Computed values

lead manganese tungsten oxide PbMnWO6 [P312, #149] by MACE-MPA-0 (machine-learned potential) → lowest zone-center optical phonon frequency (negative if imaginary) 63.59 cm-1
Zn2HfSe4 [I-42m] by GGA-PBEsol → lowest zone-center optical phonon frequency (negative if imaginary) 56.98 cm-1
magnesium cobalt gold boride MgCoAu2B [P4/mmm, #123] by PET-OMat-S (machine-learned potential) → lowest zone-center optical phonon frequency (negative if imaginary) -46.13 cm-1
Sr-Co-Ag compound Sr2Co3Ag4 [Fmmm, #69] by MACE-MPA-0 (machine-learned potential) (remark: not the ground state) → lowest zone-center optical phonon frequency (negative if imaginary) -39.63 cm-1
YVS4 [I41/a] by PET-OMAD-S (machine-learned potential) → lowest zone-center optical phonon frequency (negative if imaginary) 60.62 cm-1
ScGaBr6 [Fm-3m] by GGA-PBEsol → lowest zone-center optical phonon frequency (negative if imaginary) -59.17 cm-1
C3H9In [P42/n, #86], under 4.5 GPa pressure by rVV10 → lowest zone-center optical phonon frequency (negative if imaginary) -116.2 cm-1
Ru-Ag-Co-Al compound RuAgCo2Al4 [I4/mmm, #139] by BEEF-vdW → lowest zone-center optical phonon frequency (negative if imaginary) 118.8 cm-1